Calculations on the (001) surface of HfGeO4 [P2/c] (9.9 Å film) with WC yield an electron affinity of 2.99 eV.
Calculations on Cr substituting for W (Cr(W)) in a sheet of WSSe (dopant: Cr, 8.33%) with DFT (PBE) (remark: doubtful) yield an electron affinity of 3.60 eV.
Calculations on a (1 0 0)-oriented surface of PbMgO2 [P4/nmm] (thickness t = 8.0 Å) with DFT (PBE) yield an ionization potential of 4.42 eV.
With r2SCAN meta-GGA, we obtain for a 2D form of HfSnPt2S8 an ionization potential of 6.56 eV.
Calculations on a (11-20)-oriented surface of Pb4SnTe5 [R-3m] (thickness t = 4.5 Å) with DFT (PBEsol) yield a calculated smallest direct gap of 0.961 eV. Experiment gives Pb0.8Sn0.2Te (alloy, Fm-3m) a band gap of 0.21 eV (300 K, p-type, electrolyte contact, near-surface region, capacitance-voltage extrapolation).
With DFT (PBEsol), we obtain for a neutral Si-on-W antisite defect (Si(W)) in ordered W0.5Mo0.5Ge0.5Si1.5 [P2_1/m] (pure-element reservoirs, 24-atom supercell) (remark: doubtful: it includes the strain energy of another functional's geometry) a formation energy of 4.22 eV.
With PBE+D3(BJ), we obtain for a 2D form of In6Se5S [Cm] (2-layer slab) (remark: doubtful) an ionization potential of 5.65 eV.
Calculations on ordered Hf0.25Zr0.75O2 [I-42m] with GW (G₀W₀@PBEsol) yield a calculated band gap of 5.80 eV.
Calculations on TaCo2Ni [R-3m] with r2SCAN meta-GGA yield a net magnetic moment of 0.24 μB per atom.
With r2SCAN meta-GGA, we obtain for Pd3Ag2CuSn2 [Pmm2] a lattice constant a of 4.655 Å, a lattice constant b of 5.783 Å and a lattice constant c of 4.905 Å.
Calculations on HfTa2Nb2C5 [Cm] with r2SCAN meta-GGA yield a density of states within about 0.4 eV of the Fermi level of 0.282 states/eV per atom.
Calculations on Ga substituting for Ge (Ga(Ge)) in Mg2TiGeO6 [R3] (substitution level 1/4) with PET-OMat-S (machine-learned potential) yield a substitution energy of 0.98 eV.
With DFT (PBEsol), we obtain for Co3Pd [Imm2] (remark: without LO-TO splitting) a highest zone-center phonon frequency of 305 cm⁻¹.
Calculations on LaN [Fm-3m] with optB88-vdW yield a highest zone-centre vibration of the computed cell of 320.1 cm⁻¹.
With r2SCAN meta-GGA, we obtain for a neutral P-on-Nb antisite defect (P(Nb)) (site 7 of 8) in ordered NbAs0.375P0.625 [Cm] (supercell size: 32 atoms) a density of states within about 0.4 eV of the Fermi level of 0.348 states/eV per atom.
Calculations on a (0 1 0)-oriented surface of gamma-AlH3 (thickness t = 7.3 Å) with HSE03 (remark: doubtful: the cells may differ in a second way, such as a distortion that only some of them made, so their differences needn't come from the stated change) yield an ionization potential of 7.71 eV.
With LDA+U, we obtain for a (0 1 0)-oriented surface of Li2MnO2F [Cc] (thickness t = 8.7 Å) a largest spin moment on one atom of 3.736 μB.
With RPBE, we obtain for a (0 1 0)-oriented surface of Cs2ZrPAs [Immm] (thickness t = 5.3 Å) a work function of 2.38 eV.
Calculations on a neutral Zn vacancy defect (Vac(Zn)) (site 3 of 4) in ordered Mg0.2Zn0.8O [Cm] (pure-element reservoirs, 30-atom supercell) with revPBE (remark: doubtful: it includes the strain energy of another functional's geometry) yield a formation energy of 5.27 eV.
With vdW-DF-cx, we obtain for a (11-20)-oriented surface of ordered InP0.8Sb0.2 [R3m] (thickness t = 4.2 Å) an electron affinity of 3.51 eV.
With DFT (PBEsol), we obtain for a neutral Ge vacancy defect (Vac(Ge)) in ordered Ge0.125Si0.875 [R3] (32-atom supercell, Si-rich conditions) a formation energy of 2.64 eV.
Calculations on Cd3MgS2Se2 [Cmm2] with DFT (PBEsol) yield a calculated widest gap near the Fermi level of 1.172 eV and a calculated gap between filled and empty levels of 1.172 eV.
Calculations on a (11-20)-oriented surface of AgGaO2 [P3m1] (thickness t = 6.4 Å) with WC (remark: doubtful: the cells may differ in a second way, such as a distortion that only some of them made, so their differences needn't come from the stated change) yield an ionization potential of 6.23 eV.
Calculations on a neutral N interstitial defect (N(i)) in ordered Ta0.5Nb0.5C [P4/mmm] (pure-element reservoirs, 32-atom supercell) with SevenNet-0 (machine-learned potential) yield a formation energy of 1.82 eV.
With DFT (PBE), we obtain for a (1 0 0)-oriented surface of Ta2Nb3WC6 [C2/m] (thickness t = 4.7 Å) a density of states within about 0.2 eV of the Fermi level of 0.599 states/eV per atom.
Calculations on a (1 0 0)-oriented surface of ordered Cd0.2Hg0.8S [Imm2] (thickness t = 4.2 Å) with HSE06 hybrid DFT yield a calculated smallest direct gap of 2.242 eV.
With PBE+D3(BJ), we obtain for the (110) surface of orthorhombic tridymite (SiO2) [C2221] (13.2 Å film) an electron affinity of 4.99 eV. In experiments on SiO2 (amorphous), the electron affinity is 0.9 eV (298 K).
Calculations on Se substituting for S (Se(S)) in a sheet of SiS2 (substitution level 1/24) with HSE06@PBE yield an ionization potential of 6.07 eV.
Calculations on HfZr2GeO8 [P2/m] with SevenNet-l3i5 (machine-learned potential) yield a volume of 12.3 Å³ per atom.
With HSE06 hybrid DFT, we obtain for ordered PbTe0.75Se0.25 [Pm-3m] (remark: doubtful: it includes the strain energy of another functional's geometry) an energy of mixing from PbTe and PbSe in the Fm-3m structure of 23.14 meV/atom.
With DFT (PBEsol), we obtain for In2Ga3AlP6 [Cm] a formation energy of -0.34 eV per atom.
Calculations on Zr3SiGe2N8 [C2] with PBE0@PBE yield a calculated band gap of 3.51 eV.